Simulation summary

| formula | symmetry | functional | excess enthalpy over a mechanical mixture of Fmmm Na2Pd3Se4 and Fmmm Na2Ni3Se4 [meV atom⁻¹] |
|---|---|---|---|
| Na2 Ni2 Pd1 Se4 | C2/m | HSE06 hybrid DFT | -7.278 |